First-principles data

Q: What does DFT (PBE) give for the (001) surface of ZrTiO4 [P2/c] (10.2 Å film)?
A: The surface formation energy is 0.97 J m-2.

Q: What does PET-OMat-S (machine-learned potential) give for the (11-20) surface of Ti3NbAl2C2 (titanium niobium aluminum carbide) [P3m1] (7.7 Å thick film)?
A: The surface formation energy is 2.36 J m-2.

Task: estimate the PET-MAD-S 1.6 (machine-learned potential) result for intermetallic TiWGa6 (010) [C2/m] (7.6 Å thick film).
Answer: surface formation energy 1.47 J m-2

Task: estimate the SevenNet-0 (machine-learned potential) result for Sr4As2O (100) [I4/mmm] (4.8 Å thick film).
Answer: surface formation energy 0.46 J m-2

Task: estimate the DFT-LDA result for intermetallic Sc3Al (111) [Pm-3m] (5.1 Å thick film) (remark: doubtful: it includes the strain energy of another functional's geometry).
Answer: surface formation energy 1.44 J m-2

Q: What does SevenNet-0 (machine-learned potential) give for the (11-20) surface of In2GaSb3 [P3m1] (4.5 Å film)?
A: The surface formation energy is 0.27 J m-2.

Task: estimate the PET-MAD-S 1.6 (machine-learned potential) result for orthorhombic PdSn (100) (12.2 Å thick film).
Answer: surface formation energy 1.24 J m-2

Task: estimate the r2SCAN+D3(BJ)-ATM result for ordered Ta0.5Nb0.5Se4 (110) [P422] (12.5 Å thick film) (remark: doubtful: it includes the strain energy of another functional's geometry).
Answer: surface formation energy 0.22 J m-2

Task: estimate the PET-OMAD-S (machine-learned potential) result for the (101) surface of BeTa2 [I4/mcm] (9.4 Å film).
Answer: surface formation energy 3.00 J m-2

Task: estimate the DFT (PBEsol) result for intermetallic Cu5Zn (10-10) [P-3m1] (6.6 Å thick film).
Answer: surface formation energy 1.62 J m-2

Task: estimate the r2SCAN meta-GGA result for the (010) surface of Ti2Ni2GeSi [P21/m] (5.5 Å film).
Answer: surface formation energy 2.53 J m-2

Q: What does PET-OMat-S (machine-learned potential) give for D019 Mg0.25Cd0.75 (0001) [P63/mmc] (12.6 Å thick film)?
A: The surface formation energy is 0.36 J m-2.

Q: What does DFT (PBE) give for the (100) surface of HfO2 [P42/nmc] (10.8 Å film)?
A: The surface formation energy is 0.95 J m-2.

Q: What does r2SCAN meta-GGA give for Ti2VCN2 (11-20) [P3m1] (8.9 Å thick film) (remark: doubtful: it includes the strain energy of another functional's geometry)?
A: The surface formation energy is 2.92 J m-2.

Task: estimate the r2SCAN meta-GGA result for distrontium cuprate (001) [Immm] (12.7 Å thick film) (remark: doubtful: it includes the strain energy of another functional's geometry).
Answer: surface formation energy 0.72 J m-2

Q: What does PET-OMat-S (machine-learned potential) give for intermetallic FeCo2 (001) [I4/mmm] (5.3 Å thick film)?
A: The surface formation energy is 2.69 J m-2.

Q: What does PET-MAD-S 1.6 (machine-learned potential) give for niobium (111) (17.9 Å thick film)?
A: The surface formation energy is 2.57 J m-2.
Experiment gives Nb (Im-3m) a mean surface energy of 2.21 J/m² (at melting point, in vacuum, zero creep).

Q: What does r2SCAN meta-GGA give for the (110) surface of zinc-blende GaN [F-43m] (8.0 Å film)?
A: The surface formation energy is 2.03 J m-2.

Q: What does DFT (PBE) give for ordered Ga0.5Al0.5As (100) [Pmn21] (8.1 Å thick film)?
A: The surface formation energy is 0.55 J m-2.

Q: What does PET-OMat-S+D3(BJ) (machine-learned potential) give for sodium thiophosphate (001) [I-43m] (13.8 Å thick film)?
A: The surface formation energy is 0.49 J m-2.

Q: What does MACE-MPA-0+D3(BJ) (machine-learned potential) give for the (10-10) surface of CdZn2Se3 (cadmium zinc selenide) [P63mc] (3.5 Å thick film)?
A: The surface formation energy is 0.38 J m-2.

Q: What does DFT (PBE) give for ordered In0.8Al0.2P0.6As0.4 (11-20) [R3m] (4.2 Å thick film) (remark: doubtful: it includes the strain energy of another functional's geometry)?
A: The surface formation energy is 0.44 J m-2.

Task: estimate the DFT (PBE) result for Ga3AsBi2 (010) [Imm2] (6.5 Å thick film) (remark: doubtful: it includes the strain energy of another functional's geometry).
Answer: surface formation energy 0.34 J m-2

Task: estimate the DFT (PBE) result for the (100) surface of Li3Mg2 [C2/m] (7.2 Å film).
Answer: surface formation energy 0.79 J m-2